DFT results

Within HISS, Hf on Si's site next to interstitial F in α-quartz SiO2 (P3221) (net spin 0 μB at charge +1 and 1 μB at charge 0, in a metastable form at charge +1) (remark: the same atoms are lower as another defect) is found to have a mass-weighted displacement ΔQ between charge states +1 and 0 of 6.30 amu^½ Å and a ΔR$_{max}$ between charge states +1 and 0 of 0.94 Å.

aqueous [Hg(HSO4)(H2O)5]⁺ (octahedral, singlet, ligand bound by 1 sulfuryl O, protonated at sulfuryl O; ligand, in any protonation state: sulfate) was studied in B3LYP-D4/C-PCM with no outer waters, where its highest normal-mode frequency (harmonic) equals 3816 cm^-1.

an isolated Mo atom dissolved in compacted a-SiO$_2$ (total cell charge 0, mean over cells of the lowest-energy site) was studied in r²SCAN+rVV10 on r²SCAN geometries (remark: not checked against measurements; the glass is a bond-switching model), where its heat of solution relative to bulk Mo equals 4.52 eV and its E$_{sol}$ vs. isolated Mo atom equals -1.46 eV.

An O atom (bonded to 1 In and 3 Zn; 2.41 Å from the defect) at interstitial H (charge -1; as H on metal; nearest metals Zn at 1.6 Å, Zn at 1.7 Å, In at 3.0 Å, Zn at 3.0 Å and In at 3.1 Å) in amorphous In-Zn oxide (In:Zn = 1:3) was studied in HSE06 on r²SCAN geometries (remark: such values missed their lab check; a learned potential made the glass; the structure isn't a minimum in HSE06; usually not the lowest form at this charge), where its ¹⁷O quadrupole coupling C_Q (eQV_zz/h) equals -3.10 MHz.

Within RPBE on rescaled r²SCAN geometries, interstitial P in Ru2Al3 (I4/mmm) (under 1 bar each of PH3 and H2, if no compound forms) (remark: not checked against measurements) is found to have a log10 of the equilibrium concentration of dissolved P in atoms per host atom at 100 °C of -32.0, a log10 of the equilibrium concentration of dissolved P in atoms per host atom at 400 °C of -17.7 and a log10 of the equilibrium concentration of dissolved P in atoms per host atom at 800 °C of -11.0.

Within rev-vdW-DF2, the reaction MoO2Br2* → MoO2Br* + Br* on Si-terminated Mo3Si(110) precovered with 3.7 N(CH3)2 per nm² (1.35 nm² cell) (remark: the barrier may be too high, as the path starts above the reactants' lowest state; the layer rearranges into a higher form than its reference, and a lower one may exist; the search may have missed a lower arrangement of the layer) is found to have a stretched Mo-Br bond length in the TS geometry (bond breaking) of 3.39 Å, a magnitude of the imaginary vibrational wavenumber at the saddle point, slab kept rigid of 31 cm^-1, a q$_{ads}$(TS), net Bader charge of -2.46 e and a ZPE correction to E$_a$,fwd of -0.02 eV.

Within r²SCAN+rVV10, the band of the O-H stretch of hydrogen-bonded OH bonded to two Zn (one mode per cell) at the reacting site after the step O-SiH3* + H2O → O-SiH2(OH)* + H2 (earlier: SiH3(NiPr2) binds at O-H and loses NiPr2 as HNiPr2) on amorphous InGaZnO$_4$ with 6.9 OH/nm² (supercell cross-section 1.2 nm²) (remark: not checked against measurements; one small patch, and a learned potential made the glass; the product may have lower forms) is found to have an integrated IR absorption intensity per cell, polarised along the surface normal of 49 km/mol.

Within HSE06 on r²SCAN geometries, an O atom (bonded to 2 In and 1 Ga; 3.69 Å from the defect) at interstitial H (charge -1; as a hydroxyl; nearest metals In at 2.6 Å, In at 2.8 Å, In at 2.8 Å, In at 2.8 Å and Ga at 2.8 Å) in indium gallium oxide (amorphous, 2 In per 1 Ga) (remark: such values missed their lab check; a learned potential made the glass; metals trap two of the electrons, and in HSE06 such forms are almost never as stable as charge +1; includes a lasting rearrangement of the glass) is found to have a ¹⁷O quadrupole coupling C_Q (eQV_zz/h) of 5.16 MHz.